Within HISS, O vacancy with 2 added F atoms near the amorphous HfO2/amorphous Al2O3 interface (within non-crystalline Al2O3, 0.1 Å from interface no. 1) (remark: one site in one model; the defect moves or rebonds away from this site; a lower structure may be missing; includes a wider rearrangement of the stack; its depth differs with its charge; not checked against measurements) is found to have a passivation energy with respect to molecular F2 for E_F at midgap of amorphous HfO2 (exothermic < 0) of -7.42 eV and a passivation energy from 2 HF with H2 as by-product, negative when exothermic, Fermi level mid-gap in amorphous HfO2 of -1.34 eV.
Within r2SCAN+rVV10//rev-vdW-DF2, the reaction Co(iPr-dad)2(g) + 10 H2(g) → Co(s) + 4 HCN(g) + 12 CH4(g) (iPr-dad: 1,4-diisopropyl-1,4-diazabutadiene) (remark: this method missed its lab check, putting depositions too far uphill) is found to have a reaction energy without zero-point or thermal corrections of -3.51 eV, a reaction free energy at 200 °C with each gas at 1 bar of -7.47 eV, a reaction free energy at 300 °C with each gas at 1 bar of -8.43 eV and a reaction free energy at 400 °C with each gas at 1 bar of -9.35 eV.
Within rev-vdW-DF2, the reaction 4 Al(C2H5)3(g) + TiCl4(g) → Ti(s) + 4 Al(C2H5)2Cl(g) + 4 C2H4(g) + 2 H2(g) (remark: this method missed its lab check, putting depositions too far uphill) is found to have a reaction free energy at 200 °C with each gas at 1 bar of -0.19 eV, a reaction free energy at 300 °C with each gas at 1 bar of -0.85 eV and a reaction free energy at 400 °C with each gas at 1 bar of -1.50 eV.
Within r2SCAN-D4/SMD//B3LYP-D4, the reaction of aqueous H2F3⁻ with the arsenic-doped oxide model cluster Si(OH)3-OAs(OH)2 that breaks the Si–O bond (3 extra explicit H2O, [etchant] = 1 M, associative pathway) (remark: this method missed its lab check; in ωB97M-V/SMD it lies below a neighboring minimum, so is no barrier from that side) is found to have a G(TS3, Si-O breaking + H transfer) − G(separated reactants) at 25 °C of 12.7 kJ mol⁻¹.
Within r2SCAN ΔSCF on HSE06 geometries, a C atom (bonded to 4 Si at 1.84 to 1.89 Å; 1.9 Å from the defect's centre; 0.3 Å into the 4H-SiC from the interface) at a Si dangling bond (backed by three C) (charge 0; spin moment 1 μB; 0.3 Å into the 4H-SiC from the interface) in a stack of SiO2/4H-SiC(1-100) (remark: atoms' shifts narrowly missed their lab check; one small model of the interface; the mean of any spin-split line) is found to have a ΔE_B(C 1s) relative to the mean E_B inside the 4H-SiC without the defect of 0.17 eV.
Cr on Si's site at the C core of the Frank partial of vacancy type in SiC [P63mc] (4H polytype, Burgers vector 1/4[0001], line along ⟨11-20⟩, fault plane (0001), lowest core structure found, one defect per 12.3 Å of line) was studied in dielectric-dependent r2SCAN hybrid on r2SCAN geometries (remark: the same calculation in r2SCAN missed its lab check in Si), where its dislocation binding energy of the defect with charge 0, positive if attractive equals 1.57 eV.
An O atom (bonded to 1 Ga and 2 Zn; 3.56 Å from the defect) at interstitial H (charge -1; as H on metal; nearest metals In at 1.8 Å, In at 1.9 Å, Zn at 3.0 Å, In at 3.2 Å and Ga at 3.2 Å) in amorphous In-Ga-Zn-O (In:Ga:Zn = 3:2:1) was studied in r²SCAN (remark: not checked against measurements; a learned potential made the glass; usually not the lowest form at this charge; includes a lasting rearrangement of the glass; without the cell's charged background, about 0.2 eV higher per unit of positive charge; with the core hole its sign may differ), where its initial-state chemical shift of the O 1s binding energy from its mean in the defect-free film equals -0.04 eV and its O 1s binding energy shift in the initial-state approximation, relative to the same atom without the defect equals -0.06 eV.
A pair made of F substituting for O and F substituting for O in quartz-type GeO2 (charge +1, spin 1/2, about C1 symmetry, nucleus: F with 1 Ge at 1.72 Å, part of the defect, 3.2 Å from the atom with the most spin) was studied in HSE (remark: this charge is never the stable one), where its atomic spin population (Voronoi partitioning) equals 0.000 electrons.
Within r2SCAN+rVV10, the band of the bend of OH bonded to Si (mixed with the Si-O stretch of OH bonded to Si; motion of the slab's own bonds; the higher in wavenumber of 2 such; one mode per cell) at the reacting site before the step O-MoOCl3* + H2O → O-MoOCl2(OH)* + HCl (earlier: MoOCl4 binds at O-H and loses Cl as HCl) on α-cristobalite SiO2(101) with 4.9 single silanols per nm² (1.6 nm² cell) is found to have a fraction of the band's vibrational character from the assigned motion of 40 %.
the lanthanum–lead neutral-atom pair in isolation (zero of energy at infinitely separated atoms, lowest electronic state obtained) was studied in scalar-relativistic Hartree-Fock (remark: not checked against measurements), where its interaction energy at a separation of 0.9 Å equals 615.8 eV, its interaction energy at a separation of 1 Å equals 394.1 eV and its interaction energy at a separation of 1.1 Å equals 258.3 eV.
Within ωB97M-V//r2SCAN+rVV10, the reaction Al* + 3 HCl(g) + NMe3(g) → Al vacancy holding 3 H + AlCl3(NMe3)(g) at a top Al atom (originally bonded to 3 O) on clean α-Al2O3(0001) (surface unit cell of 1.37 nm²) (remark: not checked against measurements) is found to have a total reaction energy per atom removed of -3.21 eV.
Within HSE06 on r2SCAN geometries, an O atom (bonded to 2 Ga and 1 Zn; 3.49 Å from the defect) at an O vacancy holding one H (charge +1; as H on metal; the missing O was bonded to 1 Ga and 2 Zn; nearest metals Zn at 1.7 Å, Zn at 2.0 Å, Ga at 2.9 Å, Ga at 3.0 Å and Ga at 3.4 Å) in amorphous Ga-Zn-O with Ga:Zn = 1:1 (remark: such values missed their lab check; a learned potential made the glass) is found to have an oxygen-17 quadrupolar coupling C_Q of 4.79 MHz.
Within r2SCAN+rVV10, an α-In2Se3-type Al2SSe2 monolayer ordered Se-Al-S-Al-Se upward (clamped-lattice coherent switching out of the fourfold-below, sixfold-above state, path coordinate s taken over all atoms) (remark: not checked against measurements) is found to have an E − E_start at s = 1.99 Å of 217.9 meV per 5-atom cell.
Interstitial C in zinc-blende BP (charge state q = 0) was studied in GGA-PBEsol (remark: from a small supercell, whose images affect the defect strongly; the force constants are rough), where its minimum principal value of the onsite force-constant tensor Φ_ii of the carbon atom equals 2.5 eV/Å², its middle eigenvalue of the on-site force-constant matrix of C equals 41.8 eV/Å² and its largest eigenvalue of the on-site force-constant matrix of C equals 45.5 eV/Å².
Within r2SCAN on r2SCAN+rVV10 geometries, 2H-WSe2 (space group P63/mmc) with P replacing 2.08% of the Se atoms (6.7×10²⁰ cm⁻³) (neutral dopants periodically arranged in the layered bulk, cell fixed to the undoped r2SCAN+rVV10 one, spin-orbit interaction omitted) (remark: the same calculation in HSE06 missed its lab check) is found to have a rigid-band c-axis hole optical mass of the dopant-free host at the same carrier concentration of 1.19 m0 and a m*_opt ⊥ c (rigid-band model of the undoped host at the same hole density) of 0.754 m0.
Within TASK on r2SCAN geometries, F-43m GaAs containing 6.9×10²⁰ cm⁻³ of B_Ga defects (3.12% of Ga sites) (non-SOC calculation, ordered array of neutral impurities, host at its undoped r2SCAN lattice constants) (remark: not checked against measurements) is found to have a number of delocalized host-band carriers per dopant atom of 0.00.
Within r²SCAN, the 11 non-hydroxyl O atoms (those within 4 Å of the defect) at interstitial H (charge -1; as a hydroxyl; nearest metals In at 2.6 Å, In at 2.6 Å, In at 2.6 Å, Ga at 2.7 Å and Zn at 2.9 Å) in amorphous In-Ga-Zn-O (In:Ga:Zn = 5:1:6) (remark: not checked against measurements; a learned potential made the glass; it may ionize in a larger cell; metals trap two of the electrons, and in HSE06 such forms are almost never as stable as charge +1; includes a lasting rearrangement of the glass; without the cell's charged background, about 0.2 eV higher per unit of positive charge) is found to have a site-averaged initial-state O 1s CLBE shift relative to the same sites without the defect of 0.03 eV.
Within r2SCAN+rVV10, a surface F atom (bonded to Si, and to Al of the adsorbate; 0.1 Å above the adsorbate-free surface's top heavy atom) beside intact adsorbed AlCl3 on Si(100)-(2×1) with two F atoms per dimer, one at each end (adsorption density 0.85 nm⁻²) (remark: at best metastable, as a reacted form is lower) is found to have a d_F-Si of 1.72 angstrom and a surface–adsorbate F–Al bond length of 1.87 angstrom.
A native O interstitial in ferroelectric orthorhombic HfO2 (total magnetization (μB): 1 for q = -1, 0 for q = -2) was studied in HISS (remark: one charge is never the lowest (negative U); such values missed their lab check), where its photon energy of vertical emission on electron capture at charge -1, if radiative equals 2.62 eV, its vertical photoionization energy for electron emission from charge state -2 equals 6.29 eV, its vertical emission energy for radiative hole capture at charge state -2 equals 0.68 eV and its Franck-Condon photoionization energy for hole release from charge -1 equals 4.35 eV.
An N atom (bonded to 2 H and N, and to Al of the surface; donating an H bond to N; one of 2 alike) of intact adsorbed N2H4 on pristine AlN (10-10) facet (adsorption density 1.08 nm⁻²) was studied in r2SCAN ΔSCF on r2SCAN+rVV10 geometries (remark: not checked against measurements), where its N 1s CLS vs. the N site with 2 H and one N as bonded neighbors in gas-phase N2H4 equals 0.58 eV, its N 1s BE shift due to initial-state effects (ref. N bound to 2 H and N in N2H4 vapour) equals 2.86 eV and its final-state contribution to the N 1s core-level shift relative to N bonded to 2 H and N in gas-phase N2H4 equals -2.28 eV.
One H2O molecule in GeSe glass (energetically preferred site in one glass model, centered 1.11 Å from the nearest atom of the unperturbed network, closest approach O–Ge at 2.00 Å) was studied in r2SCAN on r2SCAN+rVV10 geometries (remark: not checked against measurements; a learned potential made the glass), where its E_sol (vs. free gas, < 0 if bound) equals -0.28 eV.
Within ωB97M-V//r2SCAN+rVV10, the reaction Sc(py)* + pyridine(g) → Sc(py)2* (py = pyridine) at a top Sc atom (originally bonded to 6 F) on ScF3 (100) facet at its site of sixfold coordination (surface unit cell of 1.62 nm²) (remark: not checked against measurements; a state may be metastable) is found to have a reaction energy of the ligand's uptake of -1.28 eV.
Within RPBE on r2SCAN+rVV10 geometries, a shorted capacitor of polar (Pca21) HfO2 (001) between Mo(110) electrodes (8 cation planes thick, bcc Mo strained to fit the film, abrupt single-domain model, polarization counted from cubic fluorite, with 1 O removed for each outermost cation at its top interface, polarized away from the top interface) (remark: not checked against measurements) is found to have an electric field across the film thickness (negative when opposing the polarisation) of 4.0 MV/cm.
Tc substituting for Si in β-Si3N4 [P6_3/m] (total magnetization (μB): 1 for q = 0, 0 for q = -1) was studied in r²SCAN, where its generalised configuration coordinate offset ΔQ between the 0 and -1 charge states equals 1.39 amu^½ Å and its maximum ionic displacement between the 0 and -1 charge states equals 0.11 angstrom.